At the r2SCAN+SOC level, SrCuBiSe3 [P21/m] (remark: doubtful) shows a hole mass (harmonic mean over directions) of 1.272 m_e.